Calculated properties

Crystal  Symmetry  Theory  Result
Hf5TiIn2  I4/mmm  r2SCAN  In 5p PDOS per atom integrated over occupied states 2.3; DOS-weighted average of E − E$_{F}$ over occupied In 5p states -3.04 eV
La5Bi4S  Immm  r2SCAN+rVV10  La 5d PDOS per atom integrated over occupied states 2.0; La 4f PDOS per atom integrated over occupied states 0.2; DOS-weighted average of E − E$_{F}$ over occupied La 4f states -1.71 eV; Bi 6s PDOS per atom integrated over occupied states 1.6; DOS-weighted average of E − E$_{F}$ over occupied Bi 6s states -10.65 eV; Bi 6p PDOS per atom integrated over occupied states 3.7
orthorhombic Ba$_{2}$ZnBiSb  Cmc2$_{1}$  r2SCAN+rVV10  Bi 6p PDOS per atom integrated over occupied states 4.8; Bi 6p-band center vs. VBM (occupied states) -1.54 eV; Sb 5s PDOS per atom integrated over occupied states 1.8; Sb 5s-band center vs. VBM (occupied states) -8.57 eV; Sb 5p PDOS per atom integrated over occupied states 4.8; Sb 5p-band center vs. VBM (occupied states) -1.57 eV
C3H7KN8O4  P-1  r2SCAN+rVV10  K 3p PDOS per atom integrated over occupied states 6.0; K 3p-band center vs. VBM (occupied states) -11.49 eV; C 2p PDOS per atom integrated over occupied states 2.0; C 2p-band center vs. VBM (occupied states) -6.48 eV; O 2p PDOS per atom integrated over occupied states 4.8; O 2p-band center vs. VBM (occupied states) -3.96 eV